First-principles data

At the r²SCAN level, an O atom (bonded to 3 In and 1 Ga; 3.86 Å from the defect) at an O vacancy (charge +2; the missing O was bonded to 1 In and 3 Zn; nearest metals Zn at 2.0 Å, In at 2.2 Å, Zn at 2.4 Å, Zn at 2.7 Å and Zn at 3.3 Å) in a-InGaZnO4 (remark: such values missed their lab check; a learned potential made the glass; includes a lasting rearrangement of the glass) shows a C_Q (e²qQ/h) of ¹⁷O of 2.04 MHz and a η (EFG) of 0.84.